[DFT (r2SCAN)] melt-quenched amorphous InGaZnO4 (quench rate 3 K/ps), O atom (of a hydroxyl; neighbours Zn at 1.94 Å (which has 4 O), In at 2.11 Å (5 O); H at 0.990 Å; 0.99 Å from the defect) at interstitial H (charge +1; as a hydroxyl; nearest metals Zn at 2.5 Å, In at 2.6 Å, Ga at 2.9 Å, Zn at 2.9 Å and Zn at 3.1 Å) (remark: not checked against measurements; a learned potential made the glass; includes a lasting rearrangement of the glass; without the cell's charged background, about 0.2 eV higher per unit of positive charge; with the core hole its sign may differ): O 1s BE shift (initial state only) vs. mean O BE of the defect-free film = 0.40 eV, O 1s BE shift (initial state only, same atom, defective minus pristine) = 0.70 eV